[MACE-MPA-0 (machine-learned potential)] GaLa₃O (space group C2/m, monoclinic): bulk modulus K = 28 GPa
[SevenNet-0 (machine-learned potential)] Pd3AuCu (space group C2/c): bulk modulus K = 164 GPa
[PET-OMat-S (machine-learned potential)] PtCaGe (space group P2₁3, cubic): bulk modulus K = 68 GPa
[PBEsol] CuFeHf₂ (space group P4/mmm, tetragonal): bulk modulus K = 154 GPa